Computed values

| crystal | system | method | remark | result |
|---|---|---|---|---|
| surface reaction AlBr2I* → AlBrI* + Br* on the Al-terminated γ-TiAl(110) surface | - | rev-vdW-DF2 | this method missed its lab check | activation energy from the adsorbed reactant 0.07 eV; transition-state energy relative to the gas-phase reactant -2.12 eV |
| the reaction SiClI* → SiI* + Cl* on Si-terminated hexagonal MoSi2(10-11) | - | RPBE//rev-vdW-DF2 | the surface itself rearranges | activation energy from the adsorbed reactant 0.24 eV |
| dissociation of adsorbed CH3OH into adsorbed CH3O and H on Br-precovered Mo(110) (6.2 Br atoms per nm²) | slab area 1.12 × 10⁻¹⁴ cm² per cell | r²SCAN+rVV10//rev-vdW-DF2 | the same calculation in rev-vdW-DF2 missed its lab check on clean surfaces' barriers | activation energy from the adsorbed reactant 0.46 eV; reverse activation barrier from the separately adsorbed products 1.93 eV; transition-state energy relative to that on the clean surface, both referenced to the gas phase 0.25 eV |
| decomposition of surface-bound CCO to surface-bound C2 and oxygen adatom on Ru(0001) | - | rev-vdW-DF2 | this method missed its lab check | activation energy from the adsorbed reactant 1.95 eV |
| dissociation of adsorbed AlCl2F into adsorbed AlCl2 and F on the Al/Ir-terminated IrAl(110) surface | - | RPBE//rev-vdW-DF2 | the saddle is mainly another motion than the bond's breaking | activation energy from the adsorbed reactant 1.03 eV; transition-state energy relative to the gas-phase reactant -0.29 eV |
| dissociation step *Rh(CH2CHCH2)(CO)2 → *Rh(CH2CHCH2)(CO) + *CO on the (211) facet of Rh | - | optB88-vdW//rev-vdW-DF2 | the same calculation in rev-vdW-DF2 missed its lab check | activation energy from the adsorbed reactant 0.06 eV; transition-state energy relative to the gas-phase reactant -4.11 eV |
| SiCl2CH3(a) → CH3(a) + SiCl2(a) at the Si-terminated NiSi2(111) surface | - | RPBE//rev-vdW-DF2 | - | activation energy from the adsorbed reactant 1.90 eV |
| elementary step MoO2(HCl)NCl* → MoO2NCl* + HCl* on the Mo/N termination of β-Mo2N(001) | - | RPBE//rev-vdW-DF2 | only an estimate, as no saddle converged | activation energy from the adsorbed reactant 0.09 eV |
| CH3N(CH)CH(ads) → CH3NCH(ads) + CH(ads) on mixed-terminated (Al/Rh) RhAl(110) | - | RPBE//rev-vdW-DF2 | - | activation energy from the adsorbed reactant 1.03 eV |
| H elimination from cyclo[CH2CH2CH2CH2CH2]* to give cyclo[CH2CH2CH2CH2CH]* + H* on the Si-terminated (011) face of PtSi (b < a < c) | - | optB88-vdW//rev-vdW-DF2 | the same calculation in rev-vdW-DF2 missed its lab check | activation energy from the adsorbed reactant 1.25 eV; transition-state energy relative to the gas-phase reactant 0.72 eV |
| reaction Ni(Cp)* → Ni* + (Cp)* on Al/Ni-terminated NiAl(110) precovered with 2.4 Ni(Cp) per nm² | slab area 1.64 × 10⁻¹⁴ cm² per cell | r²SCAN+rVV10//rev-vdW-DF2 | the same calculation in rev-vdW-DF2 missed its lab check on clean surfaces' barriers; the barrier may be too high, as the path starts above the reactants' lowest state; the saddle has no imaginary mode on a rigid slab; a lower path may have been missed; DFT didn't follow the whole path | activation energy from the adsorbed reactant 1.62 eV; reverse activation barrier from the separately adsorbed products 0.85 eV |
| reaction TiCp(NH)Cl* → Ti(HCl)CpN* on N/Ti-terminated TiN(100) | - | rev-vdW-DF2 | this method missed its lab check; probably too high; only an estimate, as no saddle converged; the top lies below the separated reactants or products | activation energy from the adsorbed reactant 2.99 eV |
| SiBr* → Br* + Si* on the Si-terminated (10-12) surface of TaSi2 | - | RPBE//rev-vdW-DF2 | the saddle has no imaginary mode on a rigid slab; an earlier saddle may be higher | activation energy from the adsorbed reactant 0.76 eV |
| splitting of surface-bound SiClF2 into surface-bound SiClF and one fluorine adatom on the silicon/titanium-terminated (131) face of C54 TiSi2 (a-axis shortest, c-axis longest) | - | rev-vdW-DF2 | this method missed its lab check | activation energy from the adsorbed reactant 0.46 eV |
| reaction HMe-amd* → Me-amd* + H* on Si-terminated MnP-type RhSi(011) (axes b < a < c) | HMe-amd: N,N'-dimethylacetamidine, Me-amd: N,N'-dimethylacetamidinate | RPBE//rev-vdW-DF2 | - | activation energy from the adsorbed reactant 0.96 eV; transition-state energy relative to the gas-phase reactant -0.09 eV |
| acac loss from adsorbed SiClOC(CH3)(CHC(CH3)(O)), giving acac* + SiCl*, on Co/Si-terminated CoSi2(110) | acac: acetylacetonate | rev-vdW-DF2 | this method missed its lab check | activation energy from the adsorbed reactant 0.77 eV |
| the reaction C2* → 2 C* on Ir(111) | - | RPBE//rev-vdW-DF2 | - | activation energy from the adsorbed reactant 0.97 eV |
| CO2* → CO* + O* on the Al-terminated θ-CuAl2(001) surface | - | rev-vdW-DF2 | this method missed its lab check; the surface itself rearranges; the saddle is mainly another motion than the bond's breaking | activation energy from the adsorbed reactant 0.45 eV; transition-state energy relative to the gas-phase reactant -0.98 eV |
| dissociation of adsorbed BBB into adsorbed B2 and B on the Al/Co-terminated CoAl(110) surface | - | r²SCAN+rVV10//rev-vdW-DF2 | the same calculation in rev-vdW-DF2 missed its lab check; the saddle has no imaginary mode on a rigid slab; the slab's lower magnetic state isn't used | activation energy from the adsorbed reactant 1.15 eV |
| the reaction Ta(NH)I* → Ta(HI)N* on N-terminated ε-TaN(10-11) | - | RPBE//rev-vdW-DF2 | only an estimate, as no saddle converged | activation energy from the adsorbed reactant 2.64 eV |